Calculated properties

formula & space group & method & L* (CIELAB colour) & CIELAB a* & colour coordinate b* & chroma in the CIE L*a*b* colour space \\
\hline
NbFe$_4$Ag & F$\bar{4}$3m & r2SCAN meta-GGA & 81 & -3 & 8 & 8 \\